Calculated properties

With PBEsol on r²SCAN geometries, we obtain for one W interstitial in phosphorus-doped silica glass with one P per eight Si (mean over cells' lowest sites) (remark: not checked against measurements; the glass is a bond-switching model) a transition level above valence band (+2/+1) of 0.93 eV and a transition level above valence band (+1/0) of 1.64 eV.

Calculations on Ag on Ga's site in zinc-blende GaP in F-43m (in its lowest form at each charge) with DFT-HSE06 (remark: the spin is unsure; not checked against measurements) yield a transition level above valence band (0/-1) of 0.44 eV, a pressure coefficient of the transition level's height above the valence band (0/-1) of -1 meV/GPa and a pressure coefficient of the transition level's depth below the conduction band (0/-1) of -19 meV/GPa.

With DD-RSH-CAM, we obtain for vanadium (V, which isn't a vacancy) on Bi's site in rhombohedral Bi2Se3 in R-3m (remark: spin-orbit coupling matters here, and is left out; less sure for a partly filled d or f shell; this method missed its lab check) a transition level above valence band (0/-1) of 0.28 eV and a transition level below conduction band (0/-1) of 0.46 eV.

Calculations on the V(O) defect in bromellite (beryllium oxide) (net spin 1 μB at charge -1 and 0 μB at charge -2) with DD-r²SCAN (remark: one charge is never the lowest (negative U)) yield a transition level above valence band (-1/-2) of 9.63 eV and a transition level below conduction band (-1/-2) of 2.08 eV.

Calculations on a nearest-neighbor O(i)–Al(Zn) pair in InGaZnO4 (IGZO) in P2/m (with its cations ordered, net spin 0 μB at charge +1 and 1 μB at charge 0, in a metastable form at charge +1) with DFT-HSE06 (remark: one charge is never the lowest (negative U)) yield a transition level above valence band (+1/0) of 2.02 eV and a transition level below conduction band (+1/0) of 1.00 eV.

Calculations on free-standing InSe monolayer with Re at the In site with r²SCAN+rVV10 + SOC (remark: such values missed their lab check) yield a transition level above valence band (+2/+1) of -0.32 eV, a transition level below conduction band (+2/+1) of 2.37 eV, a transition level relative to the vacuum level (+2/+1) of -6.56 eV, a transition level above valence band (+1/0) of 0.61 eV, a transition level below conduction band (+1/0) of 1.44 eV and a transition level relative to the vacuum level (+1/0) of -5.63 eV.

With DD-RSH-CAM, we obtain for the Al(Hf) defect in HfO2 (hafnium oxide) in P42/nmc (remark: this method missed its lab check) a transition level above valence band (+1/-1) of 2.27 eV and a transition level below conduction band (+1/-1) of 5.08 eV.

With DFT-HSE06, we obtain for Rh on Mg's site in MgZn7Se8 in F-43m (an ordered alloy) (remark: less sure for a partly filled d or f shell; the host's gap may be too narrow) a transition level above valence band (+1/0) of 0.37 eV, a transition level below conduction band (+1/0) of 2.13 eV, a transition level above valence band (0/-1) of 2.11 eV and a transition level below conduction band (0/-1) of 0.39 eV.